Simulation summary

1. NpK2I6 in R-3, #148: r2SCAN+rVV10 density-of-states mass of conduction electrons 10 m0, electron effective density of states (Nc) at room temperature 8.2e+20 per cm³, spacing of the two lowest conduction bands in the spin channel of the CBM 0.00 eV, hole effective mass 9.5 m0, valence-band density-of-states effective mass 12 m0, Nv at room temperature 1.1e+21 per cm³
2. Li2CeBr6 in P-31m: r2SCAN+rVV10 splitting of the top two valence bands 0.00 eV